First-principles data

CuP3Se2S6 in P21212 was studied in r2SCAN, where its magnetic moment per atom equals 0.00 Bohr magnetons per atom. Within r2SCAN, Sr5O4 in P4/nmm, #129 (remark: the magnetic order is undecided) is found to have a magnetic moment per atom of 0.02 Bohr magnetons per atom.